gas-phase dissociative electron attachment e⁻ + InCl2(OEt) → InCl(OEt)⁻ + Cl | CCSD(T)//ωB97X-D3(BJ) (remark: not checked against measurements) | thermochemical onset at 0 K 0.69 eV
dissociative electron attachment to gas-phase IrF2Cl yielding IrFCl⁻ + F | B2GP-PLYP-D3(BJ)//ωB97X-D3(BJ) (remark: not checked against measurements) | thermochemical onset at 0 K 0.43 eV
gas-phase DEA reaction e⁻ + NbS → Nb + S⁻ | ωB97M-V//ωB97X-D3(BJ) (remark: not checked against measurements; unsure, as CCSD(T) disagrees) | thermochemical onset at 0 K 3.05 eV
gas-phase ion-pair formation e⁻ + BCl2(NMe2) → BCl(NMe2)⁺ + Cl⁻ + e⁻ | CCSD(T)//ωB97X-D3(BJ) (remark: not checked against measurements) | thermochemical onset at 0 K 8.03 eV
the gas-phase ion-pair formation e⁻ + BCl(OH) → BCl⁺ + OH⁻ + e⁻ | B2GP-PLYP-D3(BJ)//ωB97X-D3(BJ) (remark: not checked against measurements) | thermochemical onset at 0 K 12.70 eV
gas-phase dissociative electron attachment e⁻ + nBuOH → nPr⁻ + CH2OH, parent molecule: 1-butanol | ωB97M-V//ωB97X-D3(BJ) (remark: not checked against measurements) | thermochemical onset at 0 K 3.69 eV
gas-phase dissociative electron attachment e⁻ + PMe2(NHMe) → PMe(NHMe)⁻ + CH3 | B2GP-PLYP-D3(BJ)//ωB97X-D3(BJ) (remark: not checked against measurements) | thermochemical onset at 0 K 2.51 eV
reaction PH2I(g) + e⁻ → PHI(g) + H⁻(g) | r2SCAN-D4//ωB97X-D3(BJ) (remark: not checked against measurements) | thermochemical onset at 0 K 2.42 eV
gas-phase dissociative ionization e⁻ + SnCl3(NMe2) → SnCl3⁺ + NMe2 + 2 e⁻ | B2GP-PLYP-D3(BJ)//ωB97X-D3(BJ) (remark: not checked against measurements) | thermochemical onset at 0 K 11.21 eV
the gas-phase ion-pair formation e⁻ + Ga(PH3) → Ga⁻ + PH3⁺ + e⁻ | B2GP-PLYP-D3(BJ)//ωB97X-D3(BJ) (remark: not checked against measurements; an atom's spin-orbit lowering may be too small) | thermochemical onset at 0 K 9.76 eV
the gas-phase dissociative ionization e⁻ + Rh(acac)(C4H6) → Rh(C4H6)⁺ + acac + 2 e⁻, acac: acetylacetonato, ligand: butadiene | ωB97M-V//ωB97X-D3(BJ) (remark: not checked against measurements) | thermochemical onset at 0 K 10.45 eV
reaction BOF(g) + e⁻ → BO(g) + F⁻(g) | r2SCAN-D4//ωB97X-D3(BJ) (remark: not checked against measurements) | thermochemical onset at 0 K 3.47 eV